Relaxed structures from a DFT study of Al on Zn's site next to Cu on Zn's site in ZnO (P63mc)

They can include metastable forms, forms that only their symmetry keeps from distorting, and reference structures, such as a clean host or a free molecule. Many lattices were held, and may come from another functional. Learned potentials proposed many of the starting structures, and made any amorphous part.

A supercell with the defect (1 Al, 1 Cu, 36 O and 34 Zn atoms), relaxed in r2SCAN:
72
Lattice="1.6177 -8.4059 -5.2115 -1.6177 8.4059 -5.2115 9.7063 0 -5.2115" pbc="T T T"
O 8.092 -0.969 -13.662
Zn 9.71 -1.894 -13.026
Zn 8.144 0.894 -13.02
O 8.087 -4.539 -11.192
O 6.453 -1.855 -11.067
O 4.83 0.904 -11.078
O 6.456 3.752 -11.07
O 9.745 -1.86 -11.044
O 8.108 0.917 -11.039
O 8.046 6.555 -11.047
Zn 6.463 1.85 -10.485
Zn 8.089 4.678 -10.453
Zn 6.477 -3.739 -10.422
Zn 9.711 -3.747 -10.427
Zn 1.594 -0.936 -10.415
Zn 4.843 -0.936 -10.397
Zn 8.096 -0.947 -10.417
Zn 3.238 1.855 -10.411
Zn 4.846 4.673 -10.448
Cu 8.161 -6.107 -10.128
O 6.45 1.853 -8.503
O 4.831 4.684 -8.484
O 8.106 4.666 -8.482
O 3.242 -3.728 -8.434
O 6.472 -3.72 -8.43
O 9.715 -3.726 -8.442
O 1.631 -0.947 -8.426
O 4.853 -0.936 -8.432
O 8.076 -0.931 -8.435
O 0.026 1.861 -8.446
O 3.266 1.86 -8.431
O 1.628 4.665 -8.441
O 8.099 -6.635 -8.295
Zn 8.097 -4.702 -7.85
Zn 6.469 3.721 -7.911
Zn 6.437 -7.505 -7.839
Zn 1.614 -4.676 -7.822
Zn 4.858 -4.686 -7.83
Zn 3.245 -1.869 -7.811
Zn 6.472 -1.859 -7.818
Zn 9.7 -1.858 -7.816
Zn 1.641 0.935 -7.814
Zn 4.889 0.94 -7.759
Zn 8.052 0.958 -7.777
Zn 0.001 3.725 -7.821
Zn 3.248 3.725 -7.811
Zn 1.604 6.522 -7.814
Zn 4.858 6.529 -7.82
O 4.86 -4.681 -5.85
O 3.23 -7.471 -5.819
O 1.646 -4.645 -5.844
O 3.377 -1.822 -5.773
O 6.315 -1.786 -5.784
O 4.759 0.71 -5.807
O 1.628 0.938 -5.837
O 8.065 0.963 -5.834
O 0.006 3.735 -5.843
O 3.241 3.721 -5.831
O 1.612 6.538 -5.849
Zn 1.574 -6.535 -5.221
Zn 3.256 -3.759 -5.201
Zn 1.633 -0.914 -5.207
Al 4.842 -0.936 -5.216
Zn 8.06 -0.857 -5.214
Zn 0.006 1.866 -5.201
Zn 3.278 1.852 -5.213
Zn 1.621 4.663 -5.207
O 4.839 -0.968 -3.417
O 1.626 -0.933 -3.233
O -0.013 1.865 -3.228
O 3.218 1.853 -3.233
Zn 1.593 0.937 -2.582

A supercell with the defect (1 Al, 1 Cu, 36 O and 34 Zn atoms), relaxed in HSE06:
72
Lattice="1.6177 -8.4059 -5.2115 -1.6177 8.4059 -5.2115 9.7063 0 -5.2115" pbc="T T T"
O 8.088 -0.958 -13.658
Zn 9.707 -1.887 -13.026
Zn 8.125 0.911 -13.021
O 8.081 -4.525 -11.161
O 6.447 -1.847 -11.07
O 4.831 0.908 -11.074
O 6.453 3.762 -11.052
O 9.746 -1.853 -11.044
O 8.106 0.922 -11.033
O 8.053 6.545 -11.046
Zn 6.462 1.858 -10.479
Zn 6.474 -3.733 -10.423
Zn 9.705 -3.743 -10.428
Zn 1.596 -0.935 -10.419
Zn 4.84 -0.931 -10.404
Zn 8.094 -0.946 -10.425
Zn 3.24 1.856 -10.411
Zn 4.84 4.672 -10.437
Zn 8.089 4.673 -10.441
Cu 8.192 -6.215 -10.204
O 6.451 1.86 -8.491
O 4.829 4.684 -8.474
O 8.103 4.668 -8.469
O 3.242 -3.727 -8.432
O 6.471 -3.722 -8.43
O 9.713 -3.727 -8.442
O 1.631 -0.948 -8.428
O 4.85 -0.938 -8.436
O 8.074 -0.94 -8.44
O 0.022 1.862 -8.444
O 3.262 1.862 -8.43
O 1.627 4.665 -8.439
O 8.095 -6.594 -8.281
Zn 6.467 3.727 -7.878
Zn 6.452 -7.489 -7.842
Zn 1.614 -4.674 -7.821
Zn 4.858 -4.686 -7.83
Zn 8.096 -4.689 -7.837
Zn 3.245 -1.868 -7.812
Zn 6.467 -1.86 -7.823
Zn 9.698 -1.86 -7.815
Zn 1.637 0.933 -7.817
Zn 4.885 0.936 -7.768
Zn 8.061 0.953 -7.799
Zn -0.003 3.725 -7.822
Zn 3.245 3.725 -7.806
Zn 1.604 6.524 -7.819
Zn 4.857 6.53 -7.823
O 8.112 0.926 -5.862
O 1.612 6.536 -5.852
O 3.237 -7.472 -5.82
O 4.857 -4.679 -5.848
O 1.642 -4.645 -5.84
O 3.375 -1.824 -5.77
O 6.312 -1.787 -5.784
O 4.746 0.699 -5.816
O 1.626 0.937 -5.839
O 0.005 3.738 -5.842
O 3.24 3.719 -5.826
Zn 1.582 -6.535 -5.22
Zn 3.253 -3.76 -5.199
Zn 1.633 -0.911 -5.205
Al 4.839 -0.938 -5.217
Zn 8.065 -0.875 -5.211
Zn 3.274 1.848 -5.212
Zn 0.007 1.867 -5.207
Zn 1.62 4.663 -5.208
O 4.839 -0.96 -3.419
O 1.624 -0.933 -3.23
O -0.004 1.87 -3.233
O 3.222 1.853 -3.233
Zn 1.598 0.938 -2.585

A supercell with the defect (1 Al, 1 Cu, 36 O and 34 Zn atoms), relaxed in PBEsol:
72
Lattice="1.6177 -8.4059 -5.2115 -1.6177 8.4059 -5.2115 9.7063 0 -5.2115" pbc="T T T"
O 8.092 -0.969 -13.661
Zn 9.71 -1.894 -13.027
Zn 8.144 0.893 -13.016
O 8.089 -4.546 -11.186
O 6.456 -1.858 -11.066
O 4.833 0.906 -11.079
O 6.458 3.75 -11.073
O 9.742 -1.86 -11.045
O 8.106 0.919 -11.038
O 8.047 6.557 -11.045
Zn 6.463 1.851 -10.476
Zn 8.088 4.679 -10.452
Zn 6.475 -3.741 -10.422
Zn 9.714 -3.744 -10.425
Zn 1.596 -0.934 -10.415
Zn 4.845 -0.936 -10.4
Zn 8.095 -0.946 -10.415
Zn 3.237 1.854 -10.413
Zn 4.848 4.671 -10.448
Cu 8.174 -6.099 -10.124
O 6.45 1.852 -8.498
O 4.833 4.681 -8.483
O 8.104 4.665 -8.481
O 3.241 -3.73 -8.436
O 6.472 -3.723 -8.432
O 9.716 -3.725 -8.442
O 1.63 -0.948 -8.428
O 4.854 -0.937 -8.434
O 8.077 -0.929 -8.434
O 0.025 1.861 -8.445
O 3.264 1.859 -8.435
O 1.628 4.663 -8.443
O 8.1 -6.638 -8.309
Zn 8.098 -4.702 -7.852
Zn 6.47 3.72 -7.908
Zn 6.438 -7.504 -7.839
Zn 1.614 -4.677 -7.824
Zn 4.857 -4.687 -7.83
Zn 3.245 -1.87 -7.815
Zn 6.473 -1.86 -7.821
Zn 9.699 -1.857 -7.812
Zn 1.64 0.933 -7.814
Zn 4.885 0.938 -7.761
Zn 8.053 0.957 -7.769
Zn 0.001 3.724 -7.82
Zn 3.247 3.723 -7.812
Zn 1.602 6.52 -7.814
Zn 4.858 6.525 -7.82
O 4.861 -4.681 -5.852
O 3.227 -7.469 -5.82
O 1.646 -4.646 -5.845
O 3.367 -1.825 -5.779
O 6.328 -1.79 -5.788
O 4.764 0.725 -5.811
O 1.626 0.938 -5.837
O 8.053 0.974 -5.825
O 0.005 3.736 -5.843
O 3.24 3.72 -5.833
O 1.612 6.538 -5.849
Zn 1.573 -6.533 -5.219
Zn 3.256 -3.76 -5.202
Zn 1.631 -0.913 -5.207
Al 4.842 -0.934 -5.219
Zn 8.064 -0.851 -5.211
Zn 0.005 1.867 -5.201
Zn 3.276 1.852 -5.212
Zn 1.621 4.664 -5.209
O 4.84 -0.968 -3.409
O 1.625 -0.934 -3.233
O -0.014 1.863 -3.228
O 3.218 1.851 -3.234
Zn 1.592 0.935 -2.583

A supercell with the defect (1 Al, 1 Cu, 36 O and 34 Zn atoms), relaxed in RPBE:
72
Lattice="1.6177 -8.4059 -5.2115 -1.6177 8.4059 -5.2115 9.7063 0 -5.2115" pbc="T T T"
O 8.092 -0.978 -13.663
Zn 9.709 -1.901 -13.023
Zn 8.153 0.886 -13.023
O 8.079 -4.543 -11.215
O 6.451 -1.854 -11.059
O 4.822 0.901 -11.076
O 6.458 3.749 -11.082
O 9.749 -1.866 -11.039
O 8.115 0.915 -11.041
O 8.039 6.563 -11.047
Zn 6.463 1.845 -10.5
Zn 4.85 4.677 -10.461
Zn 8.088 4.679 -10.466
Zn 9.701 -3.759 -10.428
Zn 6.479 -3.742 -10.416
Zn 8.1 -0.95 -10.415
Zn 1.591 -0.935 -10.41
Zn 4.842 -0.935 -10.382
Zn 3.233 1.856 -10.404
Cu 8.121 -6.114 -10.138
O 6.452 1.848 -8.517
O 0.029 1.86 -8.451
O 4.828 4.686 -8.493
O 8.107 4.664 -8.492
O 3.242 -3.726 -8.431
O 6.472 -3.719 -8.424
O 9.712 -3.728 -8.443
O 1.629 -0.949 -8.421
O 4.854 -0.929 -8.416
O 8.08 -0.925 -8.432
O 3.274 1.857 -8.423
O 1.627 4.665 -8.442
O 8.094 -6.659 -8.297
Zn 8.096 -4.719 -7.867
Zn 6.467 3.718 -7.939
Zn 6.424 -7.519 -7.836
Zn 1.614 -4.677 -7.826
Zn 4.858 -4.69 -7.831
Zn 3.245 -1.868 -7.804
Zn 6.478 -1.857 -7.813
Zn 9.701 -1.859 -7.816
Zn 1.643 0.934 -7.814
Zn 8.049 0.961 -7.771
Zn 0.001 3.723 -7.825
Zn 3.249 3.727 -7.812
Zn 1.609 6.521 -7.807
Zn 4.855 6.526 -7.813
Zn 4.899 0.947 -7.743
O 4.858 -4.682 -5.85
O 3.218 -7.467 -5.812
O 1.646 -4.64 -5.846
O 3.386 -1.808 -5.771
O 6.323 -1.783 -5.782
O 4.816 0.737 -5.78
O 1.642 0.941 -5.835
O 8.02 0.987 -5.822
O 0.008 3.735 -5.846
O 3.24 3.723 -5.831
O 1.611 6.542 -5.842
Zn 1.557 -6.531 -5.228
Zn 3.257 -3.748 -5.203
Zn 1.639 -0.915 -5.207
Al 4.854 -0.927 -5.213
Zn 8.057 -0.845 -5.215
Zn 0.014 1.865 -5.203
Zn 3.295 1.856 -5.213
Zn 1.621 4.665 -5.205
O 4.841 -0.975 -3.415
O 1.629 -0.936 -3.231
O 3.211 1.849 -3.233
O -0.016 1.861 -3.228
Zn 1.588 0.933 -2.577
